wurtzite GaN (P63mc), Zn_Ga, defect charge of -1; GGA-PBEsol; isotropic on-site force constant of Zn 11.1 eV/Å²